Q: What does r2SCAN give for an atomically thin sheet of ZrSn₂SSe₅ (Cm) (2 layers thick)?
A: The VBM depth below vacuum is 6.22 eV.

Q: What does HSE06 give for La₂YCu₃O₆(110) (C2/m) (7.2 Å thick)?
A: The VBM depth below vacuum is 5.00 eV.

Task: estimate the HISS result for the (100) surface of CaWO₄ (calcium tungsten oxide) (I4₁/amd) (11.0 Å thick).
Answer: VBM depth below vacuum 9.36 eV

Task: estimate the LDA result for a sheet of Sb2STe2 (remark: doubtful).
Answer: VBM depth below vacuum 5.61 eV

Q: What does HSE06 give for Sr₂Bi₂O₂S₃(010) (C2/m) (5.9 Å thick)?
A: The VBM depth below vacuum is 3.86 eV.

Q: What does r2SCAN give for HgZn₄S₄Se(100) (Imm2) (7.8 Å thick)?
A: The VBM depth below vacuum is 5.88 eV.

Q: What does HISS give for the (10-10) surface of MgCN2 (R-3m) (7.5 Å film)?
A: The VBM depth below vacuum is 4.78 eV.

Task: estimate the HISS+SOC result for the (010) surface of GaAl4As2Sb3 (Cm) (8.4 Å film).
Answer: VBM depth below vacuum 5.58 eV